formula	symmetry	case	method	remark	result
tetragonal CuIn₃Nd	I4mm	-	LDA+U	-	near-Fermi-level density of states (DOS, window half-width ≈ 0.2 eV) 0.294 states/eV per atom; spin polarisation of the electronic states near the Fermi level -3.56 %; maximum spin magnetic moment on a single atom 3.065 μ_B
tetragonal PdRu₂Si₂	P4/mbm	-	GGA-PBEsol	-	near-Fermi-level density of states (DOS, window half-width ≈ 0.2 eV) 0.589 states/eV per atom
tetragonal BaLaO₆Ti₂	P4/mmm	at 20 GPa	BLYP	-	near-Fermi-level density of states (DOS, window half-width ≈ 0.2 eV) 0.242 states/eV per atom
Ti2Ga	Cmcm	+1.5% shear strain between [001] and [100]	DFT-LDA	doubtful: the average over energy may be far from the value at the Fermi level itself, and can even change the other way	near-Fermi-level density of states (DOS, window half-width ≈ 0.2 eV) 1.045 states/eV per atom